Computed values

Compound, Symmetry, Theory, Result, expt.
C₈H₆N₄, "P1̄, triclinic", r2SCAN+rVV10 shifted to the HSE06 gap, refractive index at 589 nm for light polarized at 41° to a 1.62; RI at 589 nm (vibration direction 46° from b) 1.97; RI at 589 nm (vibration direction 45° from b) 1.99, -
Ca₂SbAt, "R3̄m, rhombohedral", r2SCAN+rVV10 shifted to the HSE06 gap, refractive index perpendicular to the c axis at 589 nm 3.37; real part of the refractive index for E ∥ c at 589 nm 3.07, -
LaSF, P-6m2, r2SCAN shifted to the HSE06 gap, refractive index perpendicular to the c axis at 589 nm 2.35; real part of the refractive index for E ∥ c at 589 nm 2.42, "LaSF (tetragonal, PbFCl type, P4/nmm): refractive index 2.06 (least principal value, immersion)"
Pd₃CoNa₄O₈, "C2/m, monoclinic", r2SCAN+U shifted to the HSE06 gap, refractive index at 589 nm for light polarized at 31° to a 2.45; b-axis refractive index at 589 nm 3.15; 589 nm refractive index for polarization 57° off the c-axis 3.71, -
K2Bi2SeS3, P1, r2SCAN+rVV10 shifted to the HSE06 gap, RI at 589 nm (vibration direction 18° from b) 2.64; 589 nm refractive index for polarization 45° off the c-axis 3.04; refractive index at 589 nm for light polarized at 24° to a 3.61, -
CsMg2Zn2P3, P-4m2, r2SCAN shifted to the HSE06 gap, refractive index perpendicular to the c axis at 589 nm 3.06; real part of the refractive index for E ∥ c at 589 nm 2.95, -
PbSCNCl, "Pnma, orthorhombic", r2SCAN shifted to the HSE06 gap+SOC, RI at 589 nm (along a) 2.70; b-axis refractive index at 589 nm 2.20; real part of the refractive index for E ∥ c at 589 nm 2.35, -
Hf₂MgNa₂S₆, "C2/m, monoclinic", r2SCAN shifted to the HSE06 gap, index of refraction at 589 nm for light polarized perpendicular to the ab-plane 2.34; b-axis refractive index at 589 nm 2.61; RI at 589 nm (along a) 2.62, -